Computed values

| compound | space group | system | method | result |
|---|---|---|---|---|
| monoclinic ordered Hf₀.₅Zr₀.₅SeTe | No. 10 | 2D form, 4L | PBE+D3(BJ) | average nearest-neighbor distance 2.741 angstrom; distance between the outermost atomic planes 23.02 angstrom; average layer spacing d_avg 6.426 angstrom |
| monoclinic ordered CoGe₀.₅Si₀.₅ | No. 4 | (001) slab, 9.0 Å thick film | r²SCAN | average nearest-neighbor distance 2.274 angstrom; film thickness measured between the outermost atomic centers 8.284 angstrom; shortest nearest-neighbor distance 2.203 angstrom |
| trigonal GaAl₂PAs₂ | No. 156 | (112̄0) slab, 4.0 Å thick film | GGA-PBEsol | average nearest-neighbor distance 2.351 angstrom; film thickness measured between the outermost atomic centers 2.565 angstrom; shortest nearest-neighbor distance 2.294 angstrom |
| cubic indium(III) nitride | - | (110) slab, 14.1 Å thick film | GGA-PBEsol | average nearest-neighbor distance 2.125 angstrom; film thickness measured between the outermost atomic centers 12.42 angstrom; shortest nearest-neighbor distance 2.054 angstrom |
| tetragonal AgCdSb₃ | No. 107 | 2D form, 1-layer | rVV10 | average nearest-neighbor distance 2.922 angstrom; distance between the outermost atomic planes 5.642 angstrom; lattice parameter along the a axis 4.011 angstrom |
| hexagonal KSn₂AsBr₂ | No. 187 | (112̄0) slab, 6.3 Å thick film | r²SCAN | average nearest-neighbor distance 2.933 angstrom; film thickness measured between the outermost atomic centers 4.753 angstrom; shortest nearest-neighbor distance 2.666 angstrom |
| orthorhombic ordered PtGe₀.₅Si₀.₅ | No. 31 | (100) slab, 5.4 Å thick film | DFT-LDA | average nearest-neighbor distance 2.392 angstrom; film thickness measured between the outermost atomic centers 3.745 angstrom; shortest nearest-neighbor distance 2.352 angstrom |
| trigonal GaAlNAs | No. 156 | (112̄0) slab, 10.6 Å thick film | GGA-PBEsol | average nearest-neighbor distance 2.030 angstrom; film thickness measured between the outermost atomic centers 10.24 angstrom; shortest nearest-neighbor distance 1.841 angstrom |
| orthorhombic ordered NiGe₀.₅Si₀.₅ | No. 25 | (110) slab, 4.5 Å thick film | GGA-PBEsol | average nearest-neighbor distance 2.325 angstrom; film thickness measured between the outermost atomic centers 2.643 angstrom; shortest nearest-neighbor distance 2.297 angstrom |
| rhombohedral ScGaZnO₄ | No. 160 | (112̄0) slab, 6.5 Å thick film | GGA-PBEsol | average nearest-neighbor distance 1.915 angstrom; film thickness measured between the outermost atomic centers 5.228 angstrom; shortest nearest-neighbor distance 1.840 angstrom |
| SnSiO4 | I41/amd | (110) surface, 4.6 Å film | GGA-PBE | average nearest-neighbor distance 1.749 angstrom; film thickness measured between the outermost atomic centers 4.338 angstrom; shortest nearest-neighbor distance 1.684 angstrom |
| cubic La₃Sn | No. 221 | (111) slab, 11.7 Å thick film | GGA-PBE | average nearest-neighbor distance 3.426 angstrom; film thickness measured between the outermost atomic centers 8.720 angstrom; shortest nearest-neighbor distance 3.354 angstrom |